Calculated properties

LAK on r2SCAN geometries gives the O atom (of those within 4 Å) whose 1s level changes most at an O vacancy (charge +2) in a-InGaZnO4 (cooling rate 270 K/ps) (remark: such values missed their lab check; a learned potential made the glass; some sites aren't minima in HSE06; some sites include a lasting rearrangement of the glass) a mean magnitude of the ¹⁷O quadrupolar coupling constant C_Q over the 6 sites coordinated by 1 In and 2 Ga of 5.18 MHz and a size of the quadrupole coupling C_Q of ¹⁷O (mean over the 5 sites where it's bonded to 1 In, 1 Ga and 2 Zn) of 2.91 MHz.